Computed values

| Formula | Symmetry | System | Method | Theoretical band gap [eV] | lab value |
|---|---|---|---|---|---|
| GdScO3 | #156 | - | PBE | 3.15 | - |
| Mg2AsI | #160 | - | MS2 | 1.33 | - |
| Zn2GeSiN4 | #7 | - | PBE | 2.52 | - |
| Sr2BiNbO6 | I4/m | - | HSE06@PBE | 3.48 | - |
| InGaAs2 | #156 | +1.6% biaxial strain in the (0001) plane, other dimensions held | PBE0 | 0.47 | Ga0.5In0.5As (alloy, F-43m): band gap = 0.72 eV (polycrystal, 300 K, direct, n = 5e16 to 2.5e18 cm-3, photoconductivity) |
| LaLuAl2O6 | #155 | - | PBE | 4.90 | - |
| ThPd | Pnma | - | r²SCAN+D3(BJ)+SOC | 0.00 | - |
| SrTiO2Se | #25 | at 5 GPa | PBE | 1.15 | - |
| In4Se3S | #156 | - | GW (G0W0@PBE) | 1.06 | - |
| 2H delafossite CuInO2 | - | +3.6% shear strain between [11-20] and [0001] | PBE0 | 2.25 | - |
| W2Nb2C3 | #139 | - | PBEsol | 0.00 | - |
| ZrPtS4 | P2/m | +1.6% biaxial strain in the (100) plane | PBE+D3(BJ)-ATM | 0.55 | - |